Calculated properties

- GaO$_{4}$P (space group P2$_{1}$): DFT-r2SCAN incompressibility 23 GPa
- CaIrLa$_{3}$ (space group P$\bar{1}$): DFT-r2SCAN incompressibility 20 GPa
- Ge$_{2}$MgNiO$_{6}$ (space group C2/c): r2SCAN+U incompressibility 139 GPa
- NiRh$_{4}$Y$_{5}$ (space group P4/mmm): DFT-r2SCAN incompressibility 110 GPa